When MgLaNi₂P₂(112̄0) (P3̄m1) (4.0 Å film) is calculated with DFT (LDA) (remark: doubtful: it includes the strain energy of another functional's geometry), the specific surface energy is 1.23 J m-2.
When Ni replacing Fe (Ni_Fe) (8-fold site) in Fe₅Ge₃ (P6₃/mcm) (1 in 20) is calculated with DFT-r2SCAN, the lattice parameter a is 7.044 angstrom, the lattice parameter c is 4.807 angstrom, the doped-site bond distance d_avg, averaged over the 8 nearest neighbours is 2.433 angstrom and the relative variation of the volume per atom is 0.068 %.
When HgZnSeTe(112̄0) (P3m1) (4.3 Å film) is calculated with DFT-r2SCAN, the E_vac − E_CBM is 3.56 eV.
We ran DFT-HSE06 on Ca₂PdAu(010) (P2₁/m) (6.7 Å film) and found that its D(E) averaged from about 0.2 eV below to about 0.2 eV above EF is 0.497 states/eV per atom.
When a neutral missing Ir atom (v_Ir) in IrAlO₄ (I4₁md) (48-atom cell) is calculated with DFT-PBEsol, the D(E) averaged from about 0.4 eV below to about 0.4 eV above EF is 0.486 states/eV per atom.
When Ba₂SrCa(110) (F4̄3m) (16.6 Å film) is calculated with DFT-r2SCAN, the WF is 2.57 eV.
We ran DFT-HSE06 on a (010) film of NbW (about 11 Å thick ({100} on the underlying cubic axes), with Mo for the outermost W) and found that its WF is 3.84 eV.
When a film, in (001) orientation, of MoIrAl (about 11 Å thick ({10-10} on the underlying hexagonal axes), with Ru for the outermost Al) is calculated with DFT-HSE06, the D(E) averaged from about 0.2 eV below to about 0.2 eV above EF is 0.463 states/eV per atom, the spin polarisation in the vicinity of the Fermi level is 0.86 % and the largest atomic spin magnetic moment is 2.029 μ_B.
We ran r²SCAN+rVV10 on Ca replacing Ba (Ca_Ba) (18-fold site) in Ba₃Ir₄Ge₁₆ (Fmmm) (1 in 6) and found that its ΔE_sub is 0.87 eV.
We ran MACE-MPA-0 (machine-learned potential) on a neutral Ti-on-Mo antisite in Ti3MoC4 (R-3m) (32-atom cell, from the pure elements) and found that its defect formation energy is -2.09 eV.
When NiAu₂Zn₃ (P4/mmm) is calculated with DFT (LDA), the D(E) averaged from about 0.2 eV below to about 0.2 eV above EF is 0.353 states/eV per atom.
We ran DFT-r2SCAN on Cd₃Hg₂SeTe₄(112̄0) (R3m) (9.1 Å film) and found that its specific surface energy is 0.21 J m-2.